LiGaAsI [R3m], (11-20) surface, 6.2 Å film by PBE+D3 (remark: doubtful: it includes the strain energy of another functional's geometry) → surface energy 0.51 J/m2
rhombohedral AlCu [R-3m, rhombohedral], (11-20) face, 7.0 Å slab by DFT (LDA) (remark: doubtful: it includes the strain energy of another functional's geometry) → surface energy 1.55 J/m2
cubic YPtSb [F-43m, cubic], (110) face, 13.9 Å slab by DFT-r2SCAN → surface energy 1.24 J/m2
Cu3Au-type VPt3, (111) face, 4.5 Å slab by revPBE (remark: doubtful: it includes the strain energy of another functional's geometry) → surface energy 1.33 J/m2
tetragonal CaNi2As2 [I4/mmm, tetragonal], (100) face, 4.1 Å slab by DFT-PBE → surface energy 0.76 J/m2
orthorhombic YSc2N3 [Immm, orthorhombic], (010) face, 9.3 Å slab by DFT-PBEsol → surface energy 1.18 J/m2
rock-salt TlI, (110) face, 7.6 Å slab by PET-MAD-S 1.6 (machine-learned potential) → surface energy 0.20 J/m2
Cs2BrI [P4/mmm], (110) surface, 9.3 Å film by DFT-PBE (remark: doubtful: it includes the strain energy of another functional's geometry) → surface energy 0.12 J/m2
orthorhombic ordered Zr0.5Ti0.5O2 [Pmma, orthorhombic], (100) face, 5.8 Å slab by rigid-ion Morse (force field) → surface energy 1.58 J/m2
tetragonal PtNiCuAl3 [P4mm, tetragonal], (110) face, 4.2 Å slab by DFT-r2SCAN → surface energy 1.33 J/m2
monoclinic Ti5Te2Se2 [C2/m, monoclinic], (110) face, 10.0 Å slab by PET-OMat-S (machine-learned potential) → surface energy 1.09 J/m2
monoclinic ordered GaAs0.25Sb0.75 [Cm, monoclinic], (010) face, 8.5 Å slab by SevenNet-0 (machine-learned potential) → surface energy 0.38 J/m2